At the HSE03 level, LaRu3Ta2 (space group P4/mmm) shows a near-Fermi-level density of states (DOS, window half-width ≈ 0.4 eV) of 0.482 states/eV per atom.
At the DSH level, Mg3O5Zn2 (space group C2/m) ((010)-plane biaxial strain: -0.75%) shows a calculated smallest direct gap of 6.606 eV.
According to DFT-LDA, GeHfO7SiSn (space group P1) (remark: doubtful: it includes the strain energy of another functional's geometry) has a formation enthalpy of -2.64 eV atom⁻¹.
At the r2SCAN meta-GGA level, Cl3MgRb (space group Pm-3m) (+1% biaxial strain parallel to (110), zero out-of-plane strain) shows a total (electronic + ionic) dielectric constant of 9.2.